DFT results

Calculations on Fe interstitial inside the layer of free-standing monolayer 2H-MoTe₂ with rev-vdW-DF2 (remark: such values missed their lab check) yield an ε(2+/+) − Ev of -0.54 eV, an Ec − ε(2+/+) of 1.65 eV, a position of the +2/+1 defect transition level relative to E_vac of -5.62 eV, an ε(+/0) − Ev of 0.37 eV, an Ec − ε(+/0) of 0.74 eV and a position of the +1/0 defect transition level relative to E_vac of -4.71 eV. With DD-r2SCAN, we obtain for interstitial H adjacent to interstitial O (Hᵢ–Oᵢ) in InGaZnO₄ (P2/m, no. 10) (ordered cation arrangement, net magnetization 0 μB (q = +1), 1 μB (q = 0), local-minimum rather than ground-state structure for q = +1) (remark: one charge is never the lowest (negative U)) an ε(+/0) − Ev of 2.70 eV and an Ec − ε(+/0) of 1.38 eV. With HSE06, we obtain for Mg replacing Si (MgSi) in 4H-SiC (minimum-energy configuration at every charge state) (remark: not checked against measurements) an ε(0/-) − Ev of 0.78 eV, a pressure coefficient of the (0/-1) transition level relative to the valence band maximum of 1 meV/GPa and a pressure dependence of the (0/-1) level depth below EC, d(EC − ET)/dP of 1 meV/GPa. With r2SCAN+rVV10, we obtain for interstitial Mo inside the layer in free-standing monolayer 2H-MoSe2 (remark: such values missed their lab check) an ε(2+/+) − Ev of -0.16 eV, an Ec − ε(2+/+) of 1.73 eV and a position of the +2/+1 defect transition level relative to E_vac of -5.74 eV. With G0W0@r2SCAN + r2SCAN relaxation energies, we obtain for a substitutional Er dopant (ErSi) in Si (remark: not converged with the cell's size; a charge may not be stable; not checked against measurements; 4f levels left out) an ε(+/0) − Ev of 0.52 eV and an ε(0/-) − Ev of 0.71 eV. In the lab, Si (Fd-3m) shows a defect level below the conduction band of 170 meV, or 0.17 eV (for Er, donor, Er-related defect, thermal activation energy of photocurrent, junction photocurrent spectroscopy). Calculations on Li_i in amorphous Si₂N₂O (ensemble mean over amorphous models, lowest-energy site in each) with HSE06 on r2SCAN geometries (remark: not checked against measurements; a learned potential made the glass; the guest binds to a flaw of the glass in some cells; charge or spin leaves the guest in some cells) yield an ε(+/0) − Ev of 3.15 eV. With HSE06, we obtain for H replacing O (HO) in B-Nb₂O₅ (C2/c, no. 15) (8f Wyckoff site, 2 Nb neighbours, mean distance 1.94 Å) (remark: the host's gap is unsure; this method missed its lab check) an ε(+/0) − Ev of 3.68 eV and an Ec − ε(+/0) of 0.49 eV. With r2SCAN, we obtain for Rh replacing Zr (RhZr) in baddeleyite (ZrO₂) (net spin moment: 1 μB for charge 0, 0 μB for charge -1) (remark: this method missed its lab check) an ε(0/-) − Ev of 1.34 eV and an Ec − ε(0/-) of 2.81 eV.